First-principles data

optB88-vdW//rev-vdW-DF2 run on surface reaction RuH₂(PF₃)₄* → RuH(PF₃)₄* + H* on aluminum-terminated RuAl(100) precovered with 4.3 C₂H₅/nm², simulation cell of 1.61 nm² in the surface plane (remark: the same calculation in rev-vdW-DF2 missed its lab check on clean surfaces' barriers; the program warned about an electronic state) finished: apparent activation barrier, referenced to the gas-phase reactant = 0.46 eV
rev-vdW-DF2 run on elementary step CH₃CH₂OH* → CH₃CH₂O* + H* on CH₂CHCH₂-covered Ru(0001) with 2.9 preadsorbed CH₂CHCH₂ per nm², simulation cell of 1.02 nm² in the surface plane (remark: this method missed its lab check on clean surfaces' barriers; any barrier to entering the layer is left out) finished: apparent activation barrier, referenced to the gas-phase reactant = -0.12 eV